| Crystal | Space group | System | Functional | Remark | Result |
|---|---|---|---|---|---|
| SrCaZr2O6 | Fm-3m | - | MACE-MPA-0 (machine-learned potential) | - | volume per atom 14.6 Å^3/atom |
| rock salt barium sulfide | - | (001) biaxial strain, ε = +0.5% | SevenNet-l3i5 (machine-learned potential) | - | strain energy 0.457 meV atom⁻¹; half-trace of the in-plane stress tensor (compression negative) 0.430 GPa |
| LaGdO3 | P3m1 | -1% biaxial strain in the (0001) plane | PBE | - | relative change in the (0001) interplanar spacing 1.142 % |
| monoclinic Cu2NiPt | No. 12 | - | EAM (force field) | without LO-TO splitting | maximum zone-center phonon frequency (no LO-TO splitting) 285 cm-1 |